Computed values

| Compound | Symmetry | Functional | Result |
|---|---|---|---|
| Zr3NbAl12 | P4mm | DFT (r2SCAN) | imaginary part of the interband dielectric function at 0.5 eV 27; imaginary part of the interband dielectric function at 0.75 eV 23; imaginary part of the interband dielectric function at 1 eV 29; imaginary part of the interband dielectric function at 1.25 eV 27; imaginary part of the interband dielectric function at 1.5 eV 28; imaginary part of the interband dielectric function at 2 eV 28 |
| Sr2Pd3ZnAs4 | P-4m2 | DFT (r2SCAN) | imaginary part of the interband dielectric function at 3 eV 9.1; imaginary part of the interband dielectric function at 5 eV 8.5 |
| Ca2Pd4Ga3Si | P-4m2 | DFT (r2SCAN) | imaginary part of the interband dielectric function at 3 eV 5.2; imaginary part of the interband dielectric function at 5 eV 6.2 |
| HoTe3 | Cmcm | r²SCAN+rVV10 | imaginary part of the interband dielectric function at 0.5 eV 25; imaginary part of the interband dielectric function at 0.75 eV 32; imaginary part of the interband dielectric function at 1 eV 15; imaginary part of the interband dielectric function at 1.25 eV 7.1; imaginary part of the interband dielectric function at 1.5 eV 4.3; imaginary part of the interband dielectric function at 2 eV 2.2 |
| Y5Rh4Sn | P4/mmm | DFT (r2SCAN) | imaginary part of the interband dielectric function at 0.5 eV 70; imaginary part of the interband dielectric function at 0.75 eV 56; imaginary part of the interband dielectric function at 1 eV 39; imaginary part of the interband dielectric function at 1.25 eV 26; imaginary part of the interband dielectric function at 1.5 eV 19; imaginary part of the interband dielectric function at 2 eV 11 |
| YRhPdZn | F-43m | DFT (r2SCAN) | imaginary part of the interband dielectric function at 0.5 eV 96; imaginary part of the interband dielectric function at 0.75 eV 37; imaginary part of the interband dielectric function at 1 eV 26; imaginary part of the interband dielectric function at 1.25 eV 24; imaginary part of the interband dielectric function at 1.5 eV 20; imaginary part of the interband dielectric function at 2 eV 16 |
| NbPt4 | Imma | DFT (r2SCAN) | imaginary part of the interband dielectric function at 0.5 eV 61; imaginary part of the interband dielectric function at 0.75 eV 62; imaginary part of the interband dielectric function at 1 eV 45; imaginary part of the interband dielectric function at 1.25 eV 37; imaginary part of the interband dielectric function at 1.5 eV 38; imaginary part of the interband dielectric function at 2 eV 40 |
| La4ScTe5 | R-3m | r²SCAN+rVV10 | imaginary part of the interband dielectric function at 3 eV 2.2; imaginary part of the interband dielectric function at 5 eV 9.5 |
| Ca2Rh4AlSi3 | P-4m2 | DFT (r2SCAN) | imaginary part of the interband dielectric function at 3 eV 9.9; imaginary part of the interband dielectric function at 5 eV 5.1 |
| Sr2Mg4Sn3Ge | P-4m2 | DFT (r2SCAN) | imaginary part of the interband dielectric function at 3 eV 22; imaginary part of the interband dielectric function at 5 eV 5.0 |
| La2RuPN | P4/nmm | DFT (r2SCAN) | imaginary part of the interband dielectric function at 0.5 eV 30; imaginary part of the interband dielectric function at 0.75 eV 25; imaginary part of the interband dielectric function at 1 eV 21; imaginary part of the interband dielectric function at 1.25 eV 20; imaginary part of the interband dielectric function at 1.5 eV 13; imaginary part of the interband dielectric function at 2 eV 8.5 |
| Ca2Cu3Si5 | Ibam | DFT (r2SCAN) | imaginary part of the interband dielectric function at 3 eV 18; imaginary part of the interband dielectric function at 5 eV 8.4 |